Calculated properties

Q: What does HSE06 on r²SCAN geometries give for F-43m BP with [Sn_B] = 2.7×10²¹ cm⁻³ (6.25% of B sites) (periodic array of neutral dopants, at the undoped r2SCAN lattice, no spin-orbit coupling) (remark: not checked against measurements)?
A: The E<sub>F</sub> − E<sub>CBM</sub> of the pure host at equal electron concentration with a homogeneous compensating background charge is 0.486 eV.